Calculated properties

Ge4SSe2Te (I-42m) / LAK / average DOS within approximately ±0.2 eV of the Fermi level: 0.402 states/eV per atom
TiZrTaSe6 (P3m1) / r2SCAN+rVV10 / average DOS within approximately ±0.2 eV of the Fermi level: 0.364 states/eV per atom / Voigt–Reuss–Hill shear modulus: 26.48 GPa / E_VRH: 64.41 GPa / elastic stiffness coefficient c11: 123.9 GPa / elastic stiffness coefficient c12: 27.89 GPa / elastic stiffness coefficient c13: 10.82 GPa
CsReCl6 (R-3m) / TPSS / average DOS within approximately ±0.2 eV of the Fermi level: 0.650 states/eV per atom / spin polarisation in the vicinity of the Fermi level: 100 % / maximum atom-resolved spin moment: 1.543 Bohr magnetons
Dy2BiO2 (I4/mmm), at 2.5 GPa / HSE06 / average DOS within approximately ±0.2 eV of the Fermi level: 0.094 states/eV per atom / spin polarisation in the vicinity of the Fermi level: 1.51 % / maximum atom-resolved spin moment: 4.913 Bohr magnetons
Rh4Ni2In2BC (I4/mmm) / WC / average DOS within approximately ±0.2 eV of the Fermi level: 0.476 states/eV per atom
ThCu2Sb2 (P-3m1), biaxially strained by +0.75% in the (0001) plane / HSE06 / average DOS within approximately ±0.2 eV of the Fermi level: 0.074 states/eV per atom
1T-NbTe2, uniaxial ε_[11-20] = -2.4%, ε⊥ = 0 / PBEsol+D3(BJ)-ATM / average DOS within approximately ±0.2 eV of the Fermi level: 0.628 states/eV per atom / average electron speed at the Fermi level: 4.928 10⁵ m/s / strain energy per atom: 6.021 meV/atom / uniaxial normal stress (compression negative): -3.572 GPa
C15 TaCo2 / PBEsol+SOC / average DOS within approximately ±0.2 eV of the Fermi level: 1.452 states/eV per atom / maximum atom-resolved spin moment: 0.363 Bohr magnetons / largest absolute orbital contribution to an atom's magnetic moment: 0.029 Bohr magnetons